DFT results

Crystal, Symmetry, Method, Formation energy per atom [eV atom⁻¹]
PbCs2Cl3I3, "R3m, #160", GGA-PBEsol, -1.22